Relaxed structures from a DFT study of the aqueous cleavage of the Si-O bond of Si(NH2)2(OH)-OSiH3 (a cluster model of silicon oxynitride) by HF with H3PO4; 3 further explicit waters, its parts already together

They can include metastable forms and fragments. Learned potentials proposed many of the starting structures.

The reactants' complex (1 F, 18 H, 2 N, 9 O, 1 P and 2 Si atoms, singlet), relaxed in B3LYP-D4 in a continuum of water:
33
pbc="F F F"
N -1.709 0.272 0.759
Si -0.625 1.572 0.982
N -0.175 2.139 -0.698
O 0.765 1.21 1.694
O -1.343 2.851 1.632
Si -1.502 4.216 2.546
F 1.93 -1.006 1.503
O -0.33 -2.549 -1.633
P -0.574 -1.164 -2.403
O -1.966 -0.605 -1.858
O 0.516 -0.183 -1.974
O -0.705 -1.459 -3.855
O 2.35 -3.455 -1.771
O 2.604 -1.026 -0.846
O -0.252 -2.365 0.99
H -1.386 -0.652 1.07
H -2.671 0.423 1.069
H 0.136 1.314 -1.283
H 0.591 2.824 -0.693
H 1.234 0.313 1.628
H -2.865 4.228 3.12
H -1.304 5.397 1.675
H -0.489 4.205 3.627
H 0.601 -1.934 1.26
H -0.303 -2.483 -0.625
H -1.921 -0.249 -0.918
H -0.961 2.577 -1.196
H 1.761 -0.646 -1.326
H 2.502 -4.179 -1.143
H 2.369 -1.029 0.171
H 2.638 -1.993 -1.147
H -0.292 -3.209 1.464
H 1.375 -3.355 -1.82

The products' complex (1 F, 18 H, 2 N, 9 O, 1 P and 2 Si atoms, singlet), relaxed in B3LYP-D4 in a continuum of water:
33
pbc="F F F"
N -2.133 -1 1.093
Si -1.833 0.789 0.361
N -1.696 2.578 -0.287
O -1.557 0.206 -1.159
O 0.783 -1.249 1.637
Si 1.664 -1.96 2.843
F -3.378 1.117 0.795
O 0.795 0.493 -2.459
P 1.981 -0.041 -1.527
O 1.553 -1.33 -0.856
O 3.127 -0.339 -2.609
O 2.498 1.045 -0.638
O -0.89 -2.348 -1.449
O 1.047 3.342 -0.796
O -0.612 1.081 1.422
H -2.513 -0.941 2.044
H -1.26 -1.538 1.166
H -2.284 2.748 -1.109
H -1.986 3.261 0.42
H -1.464 -0.779 -1.293
H 1.83 -3.415 2.592
H 3.009 -1.342 2.962
H 0.904 -1.75 4.097
H 1.122 -1.287 0.688
H -0.092 0.495 -2.01
H 0.055 -2.085 -1.304
H -2.799 -1.559 0.55
H -0.933 -2.664 -2.364
H 1.312 3.908 -0.057
H 1.607 2.529 -0.711
H 2.936 -1.091 -3.195
H -0.717 2.828 -0.543
H -0.077 0.299 1.695

An intermediate (1 F, 18 H, 2 N, 9 O, 1 P and 2 Si atoms, singlet), relaxed in B3LYP-D4 in a continuum of water:
33
pbc="F F F"
N -1.288 -1.578 0.163
Si 0.238 -0.528 0.794
N 1.7 0.568 1.392
O 1.154 -0.985 -0.493
O 0.254 -1.394 2.182
Si -0.121 -1.625 3.762
F -0.627 0.485 -3.35
O -0.72 0.844 0.773
P -1.586 1.73 -0.215
O -0.928 3.043 -0.454
O -2.928 2.008 0.608
O -1.94 0.878 -1.425
O 0.023 -2.117 -2.652
O 1.848 2.861 -0.472
O 2.014 0.885 -2.434
H -2.053 -1.568 0.845
H -1.056 -2.563 0.001
H 1.869 1.367 0.75
H 2.575 0.041 1.469
H 0.662 -2.526 -3.255
H -1.593 -1.697 3.925
H 0.496 -2.898 4.201
H 0.409 -0.504 4.576
H 1.892 0.217 -1.727
H 0.755 -1.514 -1.234
H -1.204 0.693 -2.476
H 1.522 0.977 2.315
H 0.875 3.01 -0.443
H -0.214 -1.263 -3.07
H -3.465 1.217 0.784
H -1.676 -1.203 -0.711
H 1.147 0.877 -2.885
H 1.963 2.262 -1.244

An intermediate (1 F, 18 H, 2 N, 9 O, 1 P and 2 Si atoms, singlet), relaxed in B3LYP-D4 in a continuum of water:
33
pbc="F F F"
N -0.039 -2.289 0.489
Si -0.775 -0.514 0.345
N -1.509 1.281 0.149
O -0.805 -0.345 2.075
O -0.73 -0.634 -1.407
Si -1.731 -1.383 -2.474
F -2.36 -1.16 0.352
O 1.179 1.064 -1.927
P 1.952 0.62 -0.609
O 0.863 0.16 0.386
O 3.008 -0.395 -0.883
O 2.6 1.926 -0.044
O 0.192 1.879 3.207
O 1.039 3.503 1.237
O 1.936 -2.802 -1.645
H -0.773 -3.004 0.495
H 0.477 -2.397 1.366
H -1.213 1.9 0.908
H -1.235 1.732 -0.728
H -1.646 -0.619 2.467
H -1.096 -1.276 -3.812
H -3.066 -0.737 -2.533
H -1.904 -2.819 -2.14
H 2.558 -3.515 -1.438
H 0.614 -2.531 -0.278
H -2.533 1.264 0.162
H 2.41 -1.968 -1.407
H 1.96 2.576 0.429
H -0.193 1.042 2.826
H 0.378 0.472 -2.019
H 0.659 2.938 1.966
H 0.282 3.79 0.704
H -0.499 2.241 3.781

An intermediate (1 F, 18 H, 2 N, 9 O, 1 P and 2 Si atoms, singlet), relaxed in B3LYP-D4 in a continuum of water:
33
pbc="F F F"
N -1.359 1.567 -0.54
Si -0.312 0.2 0.324
N 0.669 -1.193 1.207
O -1.604 -1.027 -0.181
O 0.839 1.385 0.837
Si 0.975 2.216 2.252
F -1.253 0.4 1.723
O 2.334 0.458 -2.723
P 1.735 -0.736 -1.836
O 0.438 -0.105 -1.192
O 2.702 -1.126 -0.747
O 1.323 -1.819 -2.803
O -3.058 -2.202 1.674
O -1.085 -2.703 -2.083
O 2.386 2.579 -1.106
H -1.861 2.155 0.132
H -2.061 1.18 -1.178
H 0.843 -0.988 2.195
H 0.202 -2.104 1.176
H -2.177 -1.452 0.526
H 1.098 1.292 3.409
H -0.183 3.118 2.475
H 2.206 3.036 2.16
H 1.882 3.327 -1.459
H -0.764 2.188 -1.096
H 1.586 -1.304 0.734
H -3.227 -1.605 2.421
H -0.171 -2.441 -2.396
H -1.398 -1.702 -0.916
H 2.428 1.302 -2.192
H -0.997 -3.61 -1.754
H 1.806 2.183 -0.41
H -3.939 -2.469 1.367

An intermediate (1 F, 18 H, 2 N, 9 O, 1 P and 2 Si atoms, singlet), relaxed in B3LYP-D4 in a continuum of water:
33
pbc="F F F"
N -1.548 -0.962 1.133
Si -1.156 0.909 0.777
N -0.803 2.762 0.285
O -1.021 0.578 -0.945
O 0.579 0.616 1.013
Si 1.478 0.841 2.382
F -2.839 1.2 0.606
O 0.997 1.19 -2.268
P 2.001 -0.01 -2.246
O 1.997 -0.554 -0.761
O 1.399 -1.182 -3.124
O 3.345 0.347 -2.751
O 0.544 -2.83 0.04
O -0.909 -1.99 -2.087
O -1.25 1.314 2.461
H -1.687 -1.102 2.137
H -0.8 -1.61 0.845
H -1.526 3.135 -0.337
H -0.772 3.37 1.108
H -1.194 -0.328 -1.27
H 2.871 0.487 2.002
H 1.475 2.251 2.84
H 1.073 -0.053 3.494
H 1.409 -0.048 -0.082
H 0.112 0.99 -1.726
H 1.266 -2.226 -0.232
H -2.408 -1.274 0.674
H 0.957 -3.69 0.207
H -0.528 -2.517 -1.344
H -1.527 -2.57 -2.557
H 0.5 -1.515 -2.82
H 0.092 2.874 -0.2
H -2.129 1.597 2.743

An intermediate (1 F, 18 H, 2 N, 9 O, 1 P and 2 Si atoms, singlet), relaxed in B3LYP-D4 in a continuum of water:
33
pbc="F F F"
N -1.591 -0.977 1.121
Si -1.217 0.883 0.739
N -0.814 2.721 0.261
O -1.062 0.547 -0.945
O 0.612 0.547 0.972
Si 1.492 0.808 2.397
F -2.873 1.218 0.657
O 1.017 1.193 -2.352
P 2.01 -0.049 -2.238
O 1.969 -0.534 -0.786
O 1.383 -1.198 -3.159
O 3.337 0.319 -2.8
O 0.606 -2.711 0.087
O -0.922 -2.027 -2.035
O -1.135 1.253 2.42
H -1.797 -1.101 2.115
H -0.816 -1.618 0.892
H -1.409 3.043 -0.508
H -0.958 3.364 1.044
H -1.187 -0.368 -1.271
H 2.873 0.439 2.004
H 1.466 2.231 2.783
H 1.051 -0.086 3.484
H 1.17 0.109 0.172
H 0.163 1.028 -1.831
H 1.249 -2.033 -0.237
H -2.412 -1.315 0.608
H 1.111 -3.524 0.237
H -0.502 -2.518 -1.287
H -1.555 -2.631 -2.451
H 0.504 -1.54 -2.832
H 0.155 2.847 -0.05
H -1.92 1.678 2.79

An intermediate (1 F, 18 H, 2 N, 9 O, 1 P and 2 Si atoms, singlet), relaxed in B3LYP-D4 in a continuum of water:
33
pbc="F F F"
N -1.196 -1.686 1.046
Si -1.203 0.256 0.922
N -1.202 2.144 0.541
O -0.95 0.069 -0.918
O 0.518 0.248 1.142
Si 1.431 0.831 2.388
F -2.862 0.185 0.573
O 1.315 0.402 -2.045
P 2.157 -0.857 -1.9
O 2.086 -1.302 -0.362
O 1.437 -2.053 -2.691
O 3.573 -0.817 -2.36
O 1.282 2.863 -0.875
O -1.29 -2.198 -2.272
O -1.471 0.461 2.601
H -1.069 -1.966 2.022
H -0.441 -2.131 0.514
H -1.987 2.411 -0.059
H -1.289 2.696 1.399
H -1.809 -2.175 -3.092
H 2.836 0.84 1.911
H 1.038 2.214 2.748
H 1.347 -0.033 3.59
H 1.474 -0.736 0.189
H -0.038 0.275 -1.338
H 1.435 1.974 -1.278
H -2.074 -2.111 0.731
H 2.064 3.032 -0.329
H -1.586 -2.995 -1.802
H -1.254 -0.759 -1.377
H 0.462 -2.126 -2.533
H -0.334 2.459 0.067
H -2.398 0.585 2.846

An intermediate (1 F, 18 H, 2 N, 9 O, 1 P and 2 Si atoms, singlet), relaxed in B3LYP-D4 in a continuum of water:
33
pbc="F F F"
N 1.023 -0.726 -3.785
Si -0.012 -0.658 -2.15
N -1.194 -0.663 -0.631
O 0.355 0.926 -2.024
O 0.922 -1.841 -1.513
Si 1.665 -2.639 -0.287
F -1.293 -1.141 -3.053
O -0.084 2.348 0.159
P 0.599 1.92 1.444
O 1.928 2.518 1.765
O -0.364 2.192 2.69
O 0.688 0.319 1.332
O -2.822 1.233 2.387
O 1.955 -0.951 3.286
O -2.699 1.893 -0.25
H 2.005 -0.485 -3.617
H 1.018 -1.659 -4.211
H -1.646 -1.572 -0.496
H -0.678 -0.44 0.236
H 2.033 -0.4 4.082
H 2.848 -1.875 0.17
H 2.093 -3.961 -0.8
H 0.727 -2.831 0.845
H -3.177 2.648 -0.622
H 0.159 1.451 -1.196
H 0.678 -0.073 -4.496
H -1.944 0.038 -0.709
H -1.287 1.806 2.595
H -2.845 0.265 2.449
H -2.935 1.434 1.424
H 2.872 -1.131 3.023
H 1.168 -0.135 2.084
H -1.757 2.189 -0.131

The reactants' complex (1 F, 18 H, 2 N, 9 O, 1 P and 2 Si atoms, singlet), relaxed in B3LYP-D4 in a continuum of water:
33
pbc="F F F"
N -1.227 0.001 0.818
Si 0.033 1.158 0.965
N 0.499 1.581 -0.748
O 1.36 0.63 1.684
O -0.503 2.552 1.552
Si -0.532 3.912 2.487
F 2.117 -1.721 1.623
O -0.447 -3.135 -1.322
P -0.492 -1.843 -2.214
O -1.652 -0.908 -1.684
O 0.823 -1.029 -1.917
O -0.708 -2.181 -3.637
O -1.793 1.9 -2.393
O 2.835 -2.068 -0.818
O -0.181 -2.811 1.222
H -1.041 -0.918 1.238
H -2.155 0.319 1.11
H 0.842 0.738 -1.248
H 1.231 2.3 -0.801
H 1.682 -0.346 1.664
H -1.838 3.97 3.182
H -0.371 5.09 1.606
H 0.572 3.855 3.473
H -0.29 -3.624 1.738
H -0.332 -3.011 -0.312
H -1.517 -0.555 -0.731
H -0.32 1.91 -1.312
H 1.645 -1.52 -1.502
H -2.589 2.278 -1.988
H 2.616 -1.978 0.156
H 2.923 -3.02 -0.984
H 0.732 -2.459 1.435
H -1.922 0.932 -2.342

An intermediate (1 F, 18 H, 2 N, 9 O, 1 P and 2 Si atoms, singlet), relaxed in B3LYP-D4 in a continuum of water:
33
pbc="F F F"
N 1.319 -0.814 -0.701
Si 0.82 -0.796 0.984
N -0.321 -2.337 0.651
O -0.594 0.045 1.357
O 1.58 -1.66 2.167
Si 2.79 -1.398 3.258
F 1.77 0.615 1.271
O -2.299 2.239 -2.242
P -1.792 0.776 -1.992
O -2.326 0.327 -0.577
O -0.232 0.89 -1.901
O -2.289 -0.139 -3.053
O -1.662 3.834 -0.289
O 0.914 2.902 -0.255
O -1.691 -2.659 -1.958
H 1.289 -1.706 -1.197
H 2.222 -0.374 -0.885
H 0.233 -3.199 0.614
H -0.992 -2.467 1.414
H -0.445 0.944 1.688
H 4.061 -1.071 2.567
H 2.958 -2.654 4.026
H 2.435 -0.298 4.187
H 0.354 0.121 -1.452
H -2.074 2.904 -1.502
H -1.67 0.254 0.183
H -0.868 -2.31 -0.231
H -1.667 4.777 -0.517
H -0.711 3.602 -0.137
H 0.605 2.284 -0.948
H 1.253 2.306 0.438
H -1.921 -1.831 -2.437
H -1.05 -3.106 -2.531
